First-principles data

1. amorphous In-Zn oxide (In:Zn = 5:1), In atom (bonded to 5 O at 2.05 to 2.20 Å), defect-free, quenched sample 5: HSE06 on r2SCAN geometries (remark: such values missed their lab check, which had only other elements; a learned potential made the glass) ¹¹⁵In quadrupolar coupling constant C_Q 353 MHz
2. O1 Zn1, nearest-neighbor Va$_{O}$–S$_{O}$ pair, overall spin moment 1 μB when the defect charge is +1, 0 μB when it is 0: DD-r2SCAN (remark: one charge is never the lowest (negative U); such values missed their lab check) E$_{em}$ for electron capture at q = +1 (vertical, if radiative) 0.29 eV, vertical photoionisation energy for electron release from charge state 0 2.50 eV, vertical emission energy for radiative capture of a hole by the defect in charge state 0 0.85 eV, vertical hole photoionization energy of the defect in charge state +1 3.06 eV